Computed values

Formula	Space group	Case	Functional	Remark	Electron band mass [m₀]	experiment
bronze-phase TiO$_{2}$	-	+3.6% strain applied along the [001] axis	GFN1-xTB (tight binding)	doubtful	2.41	unstrained TiO2 (anatase, I41/amd): electron mass 1 m_e (smallest effective mass, slightly oxygen-deficient)
In$_{3}$GaP$_{4}$	R3m, No. 160	-	r2SCAN meta-GGA	-	0.11	-
quartz (SiO$_{2}$)	P3$_{2}$21, No. 154	under 4 GPa pressure	optB88-vdW	-	0.49	SiO2 (amorphous): electron mass 0.5 m_e (film, tunnelling effective mass, thermally grown thin oxide, Fowler-Nordheim tunnelling)
MgHf$_{2}$O$_{5}$	Cmcm, No. 63	+2.25% strain applied along the [001] axis	GGA-PBE	-	0.47	-
BaSrTi$_{2}$O$_{6}$	P4/mmm, No. 123	-	GGA-PBEsol	-	0.55	-
cubic SrHfO$_{3}$	-	under 9 GPa pressure	BLYP	-	0.48	-
Mo$_{2}$SSe$_{3}$	P-6m2, No. 187	+1.5% (0001) biaxial strain	MS2	doubtful	0.69	-
Ba$_{2}$CaTi$_{3}$O$_{9}$	P4/mmm, No. 123	-	GGA-PBE	-	0.59	-
AsNbO$_{4}$	Cmmm, No. 65	-	DFT-LDA	doubtful: the gap is so narrow that the bands may be inverted	0.19	-
Ga₄TeSeS₂	P3m1, No. 156	biaxially strained by +1.6% in the (0001) plane	PBE+D3(BJ)	doubtful: the gap is so narrow that the bands may be inverted	0.11	-
Cs$_{4}$As$_{3}$Cl$_{3}$	Cm, No. 8	-	GGA-PBEsol	-	2.77	-
Pb$_{2}$SeS	P-4m2, No. 115	-	r2SCAN meta-GGA	-	0.44	-